{"formula": "HfIr2In", "sg": "I4/mmm", "xc": "PET-OMAD-S (machine-learned potential)", "enthalpy of formation [eV per atom]": -0.64}
{"formula": "CuZnGaSe3", "sg": "#8", "xc": "PET-OMat-S+D3(BJ) (machine-learned potential)", "enthalpy of formation [eV per atom]": -0.49}
{"formula": "MoZr3Nb2N6", "sg": "#187", "xc": "DFT (PBEsol)", "enthalpy of formation [eV per atom]": -1.40}
{"formula": "Ba2MnCo3Sb4", "sg": "#21", "xc": "PET-OMat-S (machine-learned potential)", "enthalpy of formation [eV per atom]": -0.34}
{"formula": "HfIr2", "sg": "#65", "xc": "HSE06 hybrid DFT", "enthalpy of formation [eV per atom]": -0.99}
{"formula": "NaLaSe2", "sg": "#166", "xc": "PBEsol+D3(BJ)", "enthalpy of formation [eV per atom]": -1.72}
{"formula": "Ti4AuC2Sb", "sg": "#187", "xc": "vdW-DF2", "enthalpy of formation [eV per atom]": -0.62}
{"formula": "Hf3S5Se", "sg": "#8", "xc": "r2SCAN+rVV10", "remark": "doubtful: it includes the strain energy of another functional's geometry", "enthalpy of formation [eV per atom]": -1.83}
{"formula": "Sc3Zn2Sn", "sg": "#123", "xc": "SevenNet-0 (machine-learned potential)", "enthalpy of formation [eV per atom]": -0.49}
{"formula": "Pb3Ge5", "sg": "R3m", "xc": "DFT (PBEsol)", "enthalpy of formation [eV per atom]": 0.20}
{"formula": "YHfCu4", "sg": "#123", "xc": "DFT (PBEsol)", "enthalpy of formation [eV per atom]": -0.14}
{"formula": "Au2AgIn2Sn", "sg": "P-4m2", "xc": "DFT-LDA", "remark": "doubtful: it includes the strain energy of another functional's geometry", "enthalpy of formation [eV per atom]": -0.07}
{"formula": "CaGa2S4", "sg": "#66", "xc": "r2SCAN meta-GGA", "enthalpy of formation [eV per atom]": -1.32}
{"formula": "Ca4NiPt3Ga2", "sg": "#8", "xc": "HSE06 hybrid DFT", "enthalpy of formation [eV per atom]": -0.86}
{"formula": "RaSrSe2", "sg": "R-3m", "xc": "DFT (PBEsol)", "enthalpy of formation [eV per atom]": -1.98}
{"formula": "CuFe2IO6", "sg": "#146", "xc": "HSE06 hybrid DFT", "enthalpy of formation [eV per atom]": -0.87}
{"formula": "Zr2SSeTe2", "sg": "P3m1", "xc": "HSE06+D3(BJ)", "enthalpy of formation [eV per atom]": -1.37}
{"formula": "ScHOSe", "sg": "#11", "xc": "r2SCAN+D3(BJ)", "remark": "doubtful: it includes the strain energy of another functional's geometry", "enthalpy of formation [eV per atom]": -2.04}
{"formula": "La4C4SO3", "sg": "#8", "xc": "r2SCAN+D3(BJ)", "remark": "doubtful: it includes the strain energy of another functional's geometry", "enthalpy of formation [eV per atom]": -1.88}
{"formula": "SrIr2In2", "sg": "I4/mmm", "xc": "DFT (PBEsol)", "enthalpy of formation [eV per atom]": -0.28}
{"formula": "BaCaCu4Si4N2", "sg": "#65", "xc": "PET-OMAD-S (machine-learned potential)", "enthalpy of formation [eV per atom]": -0.52}
{"formula": "RhF3", "sg": "#167", "xc": "DFT-LDA", "enthalpy of formation [eV per atom]": -1.68, "measured": "formation enthalpy -143.6 kcal/mol (298 K)"}
{"formula": "Ta2Zr3VN6", "sg": "#187", "xc": "r2SCAN meta-GGA", "enthalpy of formation [eV per atom]": -1.48}
{"formula": "La6InPb3", "sg": "#25", "xc": "vdW-DF-cx", "enthalpy of formation [eV per atom]": -0.47}
{"formula": "Co4GaAlSn2", "sg": "#47", "xc": "HSE06 hybrid DFT", "remark": "doubtful", "enthalpy of formation [eV per atom]": -0.06}
{"formula": "BaCd2O3", "sg": "#71", "xc": "DFT-LDA", "enthalpy of formation [eV per atom]": -1.73}
{"formula": "Y4HfZrP6", "sg": "#65", "xc": "DFT (PBEsol)", "remark": "doubtful: it relaxed to a cell whose proportions differ from the given one's by over 8%", "enthalpy of formation [eV per atom]": -1.57}
{"formula": "Ca2AgAu5Ga4", "sg": "#71", "xc": "DFT (PBEsol)", "enthalpy of formation [eV per atom]": -0.46}
{"formula": "BaSrW2O8", "sg": "#82", "xc": "r2SCAN+rVV10", "enthalpy of formation [eV per atom]": -2.90}
{"formula": "KRbLi2ZrTe4", "sg": "P2", "xc": "r2SCAN meta-GGA", "enthalpy of formation [eV per atom]": -1.21}
{"formula": "K3NaN4Cl2", "sg": "#8", "xc": "r2SCAN meta-GGA", "enthalpy of formation [eV per atom]": -0.94}
{"formula": "LuAlSi", "sg": "#63", "xc": "revTPSS", "remark": "doubtful: it includes the strain energy of another functional's geometry", "enthalpy of formation [eV per atom]": -0.76}